DFT results

SrCuSb [#194]; r2SCAN+rVV10 shifted to the HSE06 gap; computed absorption onset relative to the band gap: 1.16 eV; direct absorption onset at α = 10 μm⁻¹: 2.02 eV; direct contribution to the absorption coefficient at 589 nm: 24 per μm; η_max of an ideal 0.5 μm thick solar cell (direct transitions only): 3.6 %
AgZn2Ga4 [#1]; DFT-r2SCAN; enthalpy of formation: 0.08 eV per atom
PrPdGa [#62]; DFT-r2SCAN (remark: metallic, and in good metals electrons carry most of the heat); B/G ratio: 4.06; longitudinal sound velocity: 3.80 km/s; shear sound velocity: 1.64 km/s; average elastic wave velocity vm: 1.85 km/s; θD: 199 K; amorphous limit of the lattice thermal conductivity: 0.51 W/(m·K)
C13H14Cl2N2Zn [#11]; r2SCAN+rVV10; C44: 1.5 GPa; C55: 4.2 GPa; C66: 5.1 GPa; C15: -0.2 GPa; C25: -2.6 GPa; C35: 3.3 GPa
Ba5Co4MnO14 [#4]; r2SCAN+U; magnetic moment on the manganese atom: -2.53 μ_B
LiGeSbTe3 [P3m1]; r2SCAN+rVV10; first-neighbor distance r(Ge–Te): 2.88 Å; first-neighbor distance r(Li–Te): 2.96 Å; first-neighbor distance r(Sb–Te): 3.05 Å
LaMg2TaN4 [#31]; DFT-r2SCAN; shear modulus μ: 44.0 GPa; Young modulus: 117 GPa; Poisson's ratio: 0.33; calculated density: 5.87 g/cm3; bulk modulus: 110 GPa; universal elastic anisotropy index: 0.66
MgCoGa5 [P4/mmm]; DFT-r2SCAN; V/N: 16.0 Å^3/atom
Ta2Te3S [P-6m2]; r2SCAN+rVV10; first-neighbor distance r(Ta–S): 2.54 Å; first-neighbor distance r(Ta–Te): 2.78 Å
Ag2CuBrCl3 [#166]; r2SCAN+U; net magnetization: 0.14 Bohr magnetons per atom
C4H8N10O6 [P21/c]; r2SCAN+rVV10; distance to the convex hull: 386 meV atom⁻¹; atomization energy per atom: 4.37 eV per atom; calculated density: 1.91 g/cm3
Mg2Pd3In [P-3m1]; DFT-r2SCAN; real part of the dielectric function at 633 nm: -8.3; Im(ε) at 633 nm: 5.2